Simulation summary

formula, space group, case, functional, surface energy [J/m²]
(0001) Hf3Mg3Zr surface, P63/m, 12.3-Å-thick slab, PET-MAD-S 1.6 (machine-learned potential), 1.43